Relaxed structures from a DFT study of these cases:
- a regular As-As bond with added 2 F near the interface of Al2O3 on As-terminated In0.5Ga0.5As(001)
- a regular As-As bond near the interface of Al2O3 on As-terminated In0.5Ga0.5As(001)

They can include metastable forms and reference structures, such as a clean host or a free molecule. Learned potentials proposed many of the starting structures, and made any amorphous part.

A periodic cell (Al58As56F2Ga24H4In24O81, charge +2), relaxed in r2SCAN:
249
Lattice="11.849 0 0 0 11.7451 0 -0.5169 -0.4714 31.2563" pbc="T T T"
As 0.916 0.717 0.227
As 4.149 4.712 0.221
As 7.965 2.083 0.252
As 8.113 7.733 0.264
As 10.643 4.827 0.409
H 5.256 5.735 0.426
As 0.665 6.49 0.51
As 9.596 9.693 0.647
As 3.471 9.349 0.651
In 5.798 8.719 1.546
In 11.801 2.745 1.553
Ga 2.646 11.464 1.602
Ga 8.524 0 1.741
In 5.725 2.932 1.68
Ga 2.62 5.712 1.906
Ga 9.002 5.93 1.862
In 11.688 8.603 1.882
As 4.102 1.299 3.004
As 10.083 1.38 3.108
As 7.386 4.406 3.113
As 4.185 7.191 3.179
As 7.249 10.167 3.206
As 1.415 4.1 3.29
As 1.39 10.125 3.299
As 10.13 7.28 3.515
Ga 8.686 2.82 4.561
In 5.646 11.655 4.621
Ga 2.846 2.712 4.658
In 5.711 5.71 4.674
Ga 2.8 8.631 4.657
Ga 8.637 8.741 4.749
In 11.58 11.607 4.651
In 11.714 5.628 4.752
As 1.418 1.281 6.113
As 7.314 1.349 6.064
As 4.164 4.196 6.146
As 10.018 4.218 6.146
As 1.45 7.168 6.146
As 4.111 10.15 6.13
As 7.283 7.21 6.157
As 10.021 10.172 6.183
Ga 8.656 -0.098 7.569
In 5.759 2.765 7.61
In 11.671 2.763 7.562
Ga 2.79 5.687 7.566
Ga 8.67 5.729 7.58
In 11.638 8.631 7.556
In 5.696 8.689 7.602
Ga 2.747 11.579 7.604
As 10.046 1.326 9.038
As 1.408 4.253 9.039
As 4.12 7.161 9.044
As 1.357 10.106 9.049
As 4.133 1.315 9.079
As 7.323 4.267 9.084
As 10.048 7.173 9.069
As 7.312 10.162 9.05
Ga 2.704 8.591 10.449
In 5.752 -0.126 10.541
In 11.627 -0.145 10.496
Ga 2.775 2.816 10.501
Ga 8.716 2.795 10.491
In 5.702 5.724 10.534
In 11.625 5.659 10.514
Ga 8.659 8.668 10.479
As 4.072 10.086 11.846
As 1.36 1.383 11.932
As 7.377 1.371 12.011
As 10.082 4.162 12.042
As 1.369 7.12 11.99
As 7.326 7.188 11.989
As 10.007 10.149 11.968
As 4.125 4.261 12.052
Ga 2.763 -0.129 13.224
In 5.634 8.663 13.332
In 11.613 8.655 13.346
Ga 8.678 5.652 13.388
Ga 8.779 -0.055 13.467
In 5.83 2.866 13.491
Ga 2.699 5.678 13.508
In -0.176 2.721 13.582
As 1.361 10.209 14.647
As 4.199 1.222 14.686
As 7.178 10.286 14.749
As 10.005 7.16 14.849
As 4.067 7.233 14.926
As 1.38 4.205 15.108
As 7.405 4.339 15.073
As 10.138 1.242 15.172
As 7.883 8.203 15.766
Ga 2.782 8.946 16.141
Ga 2.905 2.53 16.269
In 5.551 -0.175 16.449
In 5.459 5.592 16.38
In -0.075 11.331 16.509
Ga 8.756 2.827 16.561
In 11.504 5.623 16.575
As 1.043 7.728 17.47
Ga 9.462 8.424 17.517
As 2.091 0.562 17.739
As 4.59 3.523 17.727
H 8.393 0.221 17.795
As 7.317 1.29 17.845
As 3.688 10.401 17.901
F 8.505 6.795 18.121
F 5.584 7.903 18.149
As 10.006 4.309 18.267
As 11.408 9.446 18.424
H 1.751 7.348 18.758
Al 3.031 3.972 19.425
O 1.4 4.63 19.739
Al 6.248 7.975 19.695
O 9.659 11.37 19.729
Al 8.641 5.995 19.814
O 0.051 1.849 19.935
Al -0.13 3.645 19.852
O 6.82 6.275 19.938
O 6.854 9.608 20.024
Al 1.647 1 20.1
O 4.61 0.364 20.318
Al 7.472 1.704 20.317
O 9.336 7.517 20.309
O 2.794 2.436 20.427
Al 10.423 0.961 20.495
O 9.171 2.254 20.516
Al 8.369 10.538 20.512
O 3.8 5.176 20.55
O 6.075 2.768 20.717
Al 4.481 1.96 20.81
Al 5.69 10.873 20.771
O 7.225 0.08 21.037
Al 2.07 5.827 21.029
Al 5.386 5.889 20.967
O 5.11 7.653 21.05
O 1.312 -0.154 21.329
O 2.529 7.493 21.404
O 8.686 5.003 21.462
O 11.154 3.826 21.552
O 0.32 6.378 21.644
Al 10.003 8.205 21.715
Al 9.328 3.384 21.932
O -0.211 8.939 21.943
O 9.16 9.805 21.901
Al 3.881 8.473 22.112
O 4.746 10.101 22.086
O 10.583 0.678 22.266
O 6.207 5.18 22.386
Al 1.072 7.808 22.442
Al 0.778 10.4 22.433
O 4.342 2.711 22.486
Al 6.154 3.374 22.451
O 1.957 4.771 22.503
O 7.782 2.57 22.574
Al 0.144 4.958 22.635
Al 7.952 5.916 22.86
Al 2.72 3.291 22.953
O 9.321 7.143 23.008
O 2.125 9.353 22.99
Al 9.794 10.799 23.229
Al 11.406 1.839 23.346
O 1.247 2.435 23.37
O 10.088 3.01 23.62
Al 4.827 11.017 23.649
O 5.915 0.799 23.703
O 4.082 7.716 23.756
O -0.359 10.718 23.849
O 8.531 0.026 23.99
Al 7.524 1.483 23.968
O 3.574 0.539 24.175
O 7.097 7.073 24.2
O 1.211 7.357 24.156
O 6.104 3.199 24.281
O 8.313 4.855 24.33
O -0.399 5.157 24.329
O 6.18 10.074 24.414
Al 4.674 1.963 24.478
O 9.099 9.437 24.539
Al 8.818 7.71 24.628
Al 2.621 8.557 24.645
O 3.251 3.332 24.691
Al 5.412 7.207 24.789
Al 9.946 4.29 24.882
O 3.802 9.978 24.893
O -0.073 1.401 25.045
Al 7.78 10.474 24.995
Al 6.693 4.655 25.1
Al 1.485 2.373 25.288
O 5.132 5.508 25.294
Al -0.116 -0.302 25.439
Al 0.802 6.091 25.356
Al 3.052 -0.293 25.724
O 7.918 1.671 25.772
Al 3.631 4.655 25.873
O 2.467 5.905 25.956
O 9.573 6.96 25.971
Al 5.375 9.87 26.035
O 1.387 10.732 25.952
O 2.468 1.305 26.323
O 4.972 1.987 26.281
O 0.971 3.685 26.287
O 5.371 8.107 26.325
O 9.866 3.454 26.429
O 2.273 8.436 26.385
O 10.312 0.007 26.495
Al 9.554 1.657 26.587
O 7.166 10.271 26.628
O 6.85 4.096 26.741
Al 6.596 2.33 26.767
O 0.295 6.713 26.937
O 4.46 11.133 26.909
Al 10.577 7.555 27.267
O 11.164 9.247 27.285
Al 1.155 9.551 27.383
O 3.528 3.862 27.488
Al 2.146 6.968 27.525
Al 3.519 2.044 27.575
Al 1.118 3.663 28.024
Al 10.641 10.816 28.019
Al 5.227 7.619 28.057
Al 9.71 3.704 28.291
Al 6.78 4.846 28.343
O 3.859 6.519 28.255
Al 7.723 10.013 28.298
O 9.405 1.926 28.356
O 6.929 2.015 28.43
O 6.613 6.581 28.425
O 8.441 8.457 28.377
O 0.486 11.135 28.377
O 1.874 2.137 28.653
O 11.361 4.107 28.704
O 1.695 5.311 28.721
O 1.774 8.436 28.707
Al 4.776 11.22 28.68
O 8.484 4.905 28.759
O 4.719 9.155 28.795
O 9.077 11.11 28.765
O 4.48 1.341 28.927
O 10.347 6.757 28.858
Al 3.653 4.894 29.011
O 6.57 11.165 29.043
Al 8.454 6.851 29.108
Al 8.03 0.806 29.222
O 5.456 4.097 29.225
O 2.992 11.037 29.197
Al 1.568 0.458 29.371
Al -0.081 5.741 29.362
Al 3.076 9.272 29.603
Al 5.706 2.357 29.71
H 9.513 9.421 30.478

A periodic cell (Al58As56F2Ga24H4In24O81, charge +2), relaxed in r2SCAN:
249
Lattice="11.849 0 0 0 11.7451 0 -0.5169 -0.4714 31.2563" pbc="T T T"
As 0.914 0.741 0.233
As 7.957 2.086 0.242
As 4.157 4.748 0.235
As 8.12 7.76 0.263
As 10.659 4.895 0.421
H 5.262 5.779 0.411
As 0.688 6.548 0.504
As 9.596 9.727 0.644
As 3.487 9.421 0.677
In 11.806 2.792 1.548
In 5.825 8.774 1.535
Ga 2.646 11.535 1.637
Ga 8.524 0.043 1.74
In 5.736 2.984 1.676
Ga 2.623 5.757 1.906
Ga 9.011 5.99 1.88
In 11.698 8.66 1.875
As 4.109 1.368 3.017
As 10.077 1.444 3.105
As 7.387 4.469 3.112
As 4.166 7.267 3.167
As 7.243 10.234 3.21
As 1.411 4.157 3.291
As 1.381 10.189 3.312
As 10.139 7.353 3.522
In 5.648 -0.019 4.637
Ga 8.687 2.895 4.568
In 11.577 -0.057 4.659
Ga 2.845 2.785 4.666
In 5.714 5.789 4.667
Ga 2.793 8.702 4.672
Ga 8.64 8.827 4.747
In 11.717 5.694 4.757
As 1.411 1.365 6.118
As 7.308 1.439 6.074
As 4.153 4.286 6.144
As 7.274 7.308 6.147
As 4.103 10.228 6.139
As 10.013 4.3 6.154
As 1.438 7.245 6.157
As 10.002 10.268 6.187
In 11.611 8.716 7.549
Ga 2.739 -0.079 7.61
Ga 8.653 0.008 7.593
In 11.668 2.847 7.578
In 5.753 2.865 7.619
Ga 2.782 5.77 7.581
Ga 8.662 5.838 7.572
In 5.694 8.778 7.616
As 1.322 10.201 9.029
As 4.121 1.411 9.082
As 10.038 1.439 9.072
As 1.384 4.352 9.056
As 7.314 4.395 9.071
As 4.115 7.246 9.05
As 10.025 7.278 9.08
As 7.295 10.275 9.065
Ga 2.66 8.678 10.414
In 11.621 -0.056 10.52
Ga 2.763 2.913 10.505
Ga 8.721 2.969 10.495
In 11.596 5.763 10.539
Ga 8.649 8.799 10.495
In 5.752 0 10.571
In 5.702 5.828 10.565
As 4.024 10.174 11.788
As 1.342 1.498 11.945
As 7.379 1.563 11.985
As 1.356 7.223 11.984
As 7.322 7.318 12.021
As 10.016 10.23 12.005
As 4.118 4.346 12.063
As 10.022 4.346 12.106
Ga 2.733 -0.064 13.207
In 5.478 8.657 13.289
Ga 8.82 0.147 13.413
In 11.577 8.667 13.412
In 5.839 3.006 13.549
Ga 2.666 5.75 13.499
Ga 8.636 5.849 13.533
In -0.211 2.858 13.576
As 6.918 10.65 14.345
As 1.302 10.318 14.619
As 4.195 1.29 14.66
As 10.067 7.206 15.006
As 3.976 7.294 14.961
As 1.4 4.254 15.114
As 10.103 1.403 15.176
As 7.315 4.541 15.177
Ga 2.693 9.047 16.125
As 7.019 9.295 16.223
Ga 2.887 2.581 16.259
In 5.516 -0.02 16.541
In -0.147 11.431 16.486
Ga 8.704 2.99 16.577
In -0.262 5.726 16.562
In 5.326 5.757 16.576
Ga 9.289 8.749 16.791
As 0.953 7.888 17.492
H 8.427 0.315 17.727
As 2.03 0.625 17.714
As 4.583 3.528 17.713
As 7.353 1.375 17.859
As 3.62 10.488 17.873
As 10.018 4.445 18.249
As 11.085 9.489 18.224
F 5.292 7.47 18.266
F 7.874 7.699 18.259
H 1.575 7.65 18.851
Al 3.054 3.917 19.45
Al 6.538 7.804 19.445
O 9.625 11.389 19.696
O 1.435 4.601 19.753
O 6.924 6.015 19.84
O 0.035 1.868 19.911
Al -0.132 3.671 19.86
O 6.85 9.543 19.937
Al 8.711 5.805 19.956
Al 1.619 0.996 20.093
O 4.611 0.275 20.34
O 9.402 7.333 20.315
Al 7.488 1.653 20.369
Al 8.364 10.471 20.432
Al 10.424 0.945 20.47
O 9.182 2.244 20.508
O 2.81 2.384 20.46
O 3.853 5.117 20.556
O 6.063 2.701 20.728
Al 5.708 10.764 20.726
Al 4.486 1.865 20.847
Al 5.492 5.786 20.885
O 7.224 0.003 21.012
Al 2.148 5.797 21.047
O 5.351 7.54 20.993
O 1.255 -0.177 21.295
O 2.644 7.469 21.422
O 11.175 3.812 21.571
O 8.722 4.902 21.553
O 0.413 6.358 21.623
Al 10.02 8.132 21.681
O 9.166 9.738 21.833
O -0.201 8.885 21.897
Al 9.359 3.292 21.974
Al 4.125 8.296 22.039
O 4.787 9.993 22.066
O 10.57 0.656 22.24
O 6.244 5.112 22.381
Al 1.138 7.809 22.425
Al 0.743 10.368 22.412
O 4.359 2.633 22.517
Al 6.166 3.314 22.456
O 1.998 4.722 22.509
O 7.785 2.472 22.555
Al 0.188 4.951 22.626
Al 7.961 5.855 22.899
Al 2.732 3.229 22.952
O 9.327 7.094 23.007
O 2.037 9.354 23.055
Al 9.761 10.739 23.183
Al 11.422 1.772 23.344
O 1.259 2.375 23.368
O 10.101 2.936 23.64
Al 4.826 10.934 23.626
O 5.914 0.721 23.713
O 4.137 7.669 23.738
O 11.446 10.685 23.821
O 8.521 -0.033 23.973
Al 7.516 1.42 23.974
O 1.263 7.266 24.123
O 3.571 0.47 24.159
O 7.117 7.002 24.229
O 6.134 3.126 24.287
O -0.38 5.108 24.32
O 8.332 4.787 24.354
O 6.182 9.994 24.406
Al 4.674 1.892 24.467
O 9.093 9.387 24.511
Al 8.834 7.663 24.623
Al 2.63 8.519 24.605
O 3.257 3.271 24.696
Al 5.432 7.148 24.806
Al 9.973 4.233 24.881
O 3.814 9.92 24.891
O -0.061 1.341 25.044
Al 7.776 10.417 24.981
Al 6.709 4.592 25.109
Al 1.493 2.316 25.286
O 5.146 5.444 25.295
Al 0.831 6.036 25.34
Al -0.13 -0.363 25.416
Al 3.05 -0.352 25.71
O 7.928 1.612 25.774
Al 3.645 4.592 25.871
O 1.376 10.687 25.948
O 2.488 5.847 25.965
O 9.585 6.919 25.97
Al 5.375 9.816 26.027
O 2.476 1.247 26.319
O 4.976 1.927 26.275
O 0.975 3.628 26.286
O 5.378 8.054 26.339
O 9.881 3.401 26.431
O 2.273 8.389 26.359
O 10.313 -0.046 26.492
Al 9.561 1.604 26.585
O 7.166 10.232 26.619
Al 6.6 2.273 26.758
O 6.855 4.038 26.751
O 0.314 6.66 26.922
O 4.455 11.071 26.911
Al 10.602 7.5 27.253
O 11.17 9.196 27.277
Al 1.16 9.502 27.365
O 3.54 3.808 27.489
Al 2.16 6.926 27.505
Al 3.524 1.99 27.566
Al 1.115 3.612 28.022
Al 10.644 10.764 28.012
Al 5.233 7.571 28.069
Al 9.712 3.659 28.28
O 3.861 6.475 28.259
Al 7.72 9.975 28.29
O 9.406 1.881 28.356
O 6.929 1.962 28.422
Al 6.782 4.791 28.352
O 6.616 6.528 28.441
O 8.428 8.418 28.382
O 0.484 11.079 28.391
O 1.876 2.089 28.647
O 11.36 4.058 28.712
O 1.698 5.25 28.728
O 1.785 8.39 28.693
Al 4.776 11.172 28.678
O 8.489 4.857 28.764
O 10.352 6.714 28.846
O 4.719 9.104 28.814
O 9.079 11.069 28.759
O 4.479 1.291 28.925
Al 3.645 4.849 29.006
O 6.571 11.122 29.046
Al 8.458 6.811 29.098
Al 8.035 0.766 29.217
O 5.455 4.045 29.233
O 2.99 10.993 29.199
Al 1.566 0.415 29.363
Al -0.082 5.693 29.367
Al 3.072 9.23 29.6
Al 5.709 2.305 29.698
H 9.5 9.453 30.472

A periodic cell (Al58As56F2Ga24H4In24O81, charge +1, net moment 1 μB), relaxed in r2SCAN:
249
Lattice="11.849 0 0 0 11.7451 0 -0.5169 -0.4714 31.2563" pbc="T T T"
As 0.912 0.75 0.23
As 7.952 2.085 0.236
As 4.159 4.749 0.234
As 8.114 7.762 0.266
As 10.677 4.907 0.424
H 5.268 5.778 0.396
As 0.706 6.562 0.512
As 9.599 9.725 0.64
As 3.468 9.389 0.662
In 11.816 2.799 1.547
In 5.801 8.759 1.55
Ga 2.654 11.516 1.603
Ga 8.53 0.042 1.74
In 5.74 2.985 1.684
Ga 2.643 5.769 1.917
Ga 9.016 5.993 1.875
In 11.702 8.668 1.882
As 4.11 1.36 3.004
As 10.09 1.439 3.1
As 7.401 4.466 3.113
As 4.198 7.248 3.194
As 7.248 10.226 3.202
As 1.426 4.16 3.289
As 1.399 10.19 3.307
As 10.148 7.349 3.52
In 5.658 -0.017 4.625
Ga 8.701 2.887 4.565
In 11.593 -0.061 4.658
Ga 2.858 2.782 4.663
In 5.732 5.775 4.688
Ga 2.812 8.701 4.668
Ga 8.652 8.822 4.747
In 11.73 5.694 4.758
As 1.424 1.364 6.116
As 7.319 1.433 6.067
As 10.027 4.295 6.15
As 4.12 10.231 6.133
As 4.17 4.27 6.152
As 1.455 7.245 6.151
As 7.297 7.301 6.152
As 10.022 10.26 6.186
Ga 2.757 -0.078 7.609
Ga 8.663 -0.001 7.584
In 11.681 2.845 7.578
In 5.77 2.852 7.626
Ga 2.801 5.772 7.576
Ga 8.683 5.828 7.579
In 11.639 8.715 7.559
In 5.721 8.787 7.608
As 1.404 4.352 9.045
As 4.144 7.256 9.029
As 1.354 10.203 9.036
As 4.139 1.402 9.087
As 10.042 1.429 9.057
As 7.329 4.385 9.075
As 10.047 7.274 9.079
As 7.318 10.272 9.069
Ga 2.72 8.694 10.419
In 11.62 -0.063 10.506
Ga 2.781 2.917 10.502
Ga 8.724 2.942 10.502
In 11.619 5.759 10.538
Ga 8.673 8.789 10.504
In 5.766 -0.01 10.581
In 5.724 5.843 10.551
As 4.072 10.171 11.833
As 1.34 1.495 11.911
As 1.413 7.217 11.949
As 7.391 1.535 12.009
As 4.145 4.364 12.038
As 7.343 7.31 12.018
As 10.037 10.224 12.009
As 10.044 4.321 12.088
Ga 2.745 -0.03 13.192
Ga 8.805 0.093 13.447
In -0.192 8.68 13.363
In 5.604 8.721 13.352
In 5.848 3.022 13.539
Ga 2.713 5.77 13.497
Ga 8.663 5.832 13.506
In -0.189 2.847 13.572
As 6.957 10.654 14.528
As 4.102 1.417 14.63
As 1.343 10.33 14.616
As 10.19 7.146 14.913
As 4.035 7.316 14.944
As 1.399 4.283 15.101
As 10.125 1.392 15.17
As 7.337 4.546 15.169
Ga 2.751 9.063 16.115
Ga 2.847 2.635 16.268
In 5.452 0.084 16.397
As 7.146 9.214 16.383
In -0.116 11.429 16.485
Ga 8.724 2.984 16.563
In -0.225 5.722 16.578
In 5.35 5.775 16.582
Ga 9.432 8.689 16.636
As 1.022 7.88 17.479
H 8.366 0.282 17.671
As 2.051 0.633 17.72
As 4.569 3.55 17.72
As 7.322 1.373 17.796
As 3.696 10.517 17.84
As 10.009 4.455 18.243
As 11.113 9.441 18.178
F 5.232 7.435 18.311
F 7.832 7.585 18.343
H 1.642 7.656 18.843
Al 3.035 3.916 19.456
Al 6.49 7.771 19.474
O 9.6 11.375 19.688
O 1.413 4.595 19.761
O 0.012 1.857 19.909
Al -0.154 3.663 19.854
Al 8.676 5.817 19.942
O 6.88 5.975 19.892
O 6.819 9.512 19.958
Al 1.604 0.991 20.092
Al 7.461 1.627 20.273
O 9.404 7.318 20.334
O 4.573 0.272 20.36
Al 8.337 10.451 20.417
Al 10.394 0.935 20.461
O 9.143 2.228 20.506
O 2.789 2.388 20.483
O 3.824 5.101 20.588
O 6.067 2.678 20.737
Al 5.675 10.752 20.708
Al 4.474 1.867 20.849
Al 5.458 5.765 20.929
O 7.196 -0.003 20.97
O 5.32 7.521 21.029
Al 2.12 5.788 21.058
O 1.238 -0.178 21.301
O 2.616 7.46 21.43
O 8.707 4.895 21.55
O 11.154 3.797 21.566
O 0.388 6.35 21.635
Al 10 8.128 21.693
O 9.144 9.736 21.831
O -0.221 8.882 21.905
Al 9.332 3.28 21.97
Al 4.093 8.295 22.05
O 4.764 9.988 22.066
O 10.546 0.647 22.235
O 6.226 5.091 22.416
Al 1.113 7.802 22.43
Al 0.729 10.364 22.412
O 4.353 2.629 22.521
Al 6.168 3.292 22.466
O 1.969 4.714 22.521
O 7.787 2.485 22.605
Al 0.159 4.937 22.627
Al 2.716 3.217 22.935
Al 7.952 5.84 22.897
O 9.307 7.087 23.017
O 2.024 9.349 23.054
Al 9.747 10.744 23.171
Al 11.411 1.763 23.335
O 1.249 2.357 23.359
O 10.101 2.933 23.638
Al 4.813 10.932 23.622
O 5.902 0.716 23.72
O 4.111 7.664 23.747
O 11.43 10.684 23.82
O 8.508 -0.042 23.979
Al 7.505 1.412 23.987
O 1.239 7.271 24.131
O 3.558 0.468 24.159
O 7.096 6.985 24.243
O 6.11 3.12 24.304
O -0.401 5.108 24.323
O 8.322 4.782 24.36
O 6.166 9.987 24.402
Al 4.659 1.891 24.469
O 9.077 9.375 24.512
Al 8.813 7.651 24.632
Al 2.611 8.518 24.609
O 3.234 3.265 24.69
Al 5.41 7.141 24.809
Al 9.959 4.222 24.88
O 3.798 9.918 24.89
O -0.072 1.337 25.038
Al 7.762 10.404 24.978
Al 6.689 4.598 25.1
Al 1.482 2.312 25.277
O 5.121 5.44 25.299
Al 0.81 6.037 25.34
Al -0.144 -0.366 25.414
Al 3.036 -0.354 25.708
O 7.913 1.605 25.782
Al 3.621 4.587 25.866
O 1.362 10.683 25.945
O 2.466 5.844 25.965
O 9.564 6.917 25.983
Al 5.36 9.812 26.024
O 2.461 1.243 26.319
O 4.956 1.927 26.28
O 0.96 3.622 26.281
O 5.36 8.051 26.339
O 9.867 3.395 26.432
O 2.261 8.387 26.362
O 10.302 -0.047 26.492
Al 9.546 1.6 26.588
O 7.153 10.221 26.616
O 6.843 4.046 26.746
Al 6.582 2.281 26.753
O 0.296 6.661 26.921
O 4.445 11.073 26.904
Al 10.586 7.498 27.261
O 11.156 9.195 27.28
Al 1.147 9.501 27.366
O 3.518 3.807 27.488
Al 2.141 6.924 27.509
Al 3.509 1.989 27.566
Al 1.103 3.614 28.016
Al 10.63 10.763 28.012
Al 5.217 7.571 28.07
Al 9.698 3.657 28.279
Al 6.77 4.795 28.347
O 3.845 6.475 28.259
Al 7.707 9.972 28.288
O 9.393 1.878 28.359
O 6.916 1.964 28.416
O 6.602 6.531 28.444
O 8.421 8.417 28.384
O 0.47 11.08 28.387
O 1.862 2.089 28.643
O 11.347 4.054 28.708
O 1.681 5.25 28.728
O 1.771 8.392 28.693
Al 4.763 11.172 28.672
O 8.476 4.855 28.765
O 4.707 9.108 28.806
O 9.064 11.068 28.755
O 4.466 1.291 28.925
O 10.341 6.711 28.855
Al 3.631 4.849 29.006
O 6.558 11.122 29.04
Al 8.447 6.811 29.108
Al 8.02 0.765 29.214
O 5.441 4.046 29.223
O 2.975 10.996 29.183
Al 1.552 0.417 29.359
Al -0.101 5.683 29.385
Al 3.059 9.235 29.599
Al 5.698 2.307 29.696
H 9.511 9.443 30.469
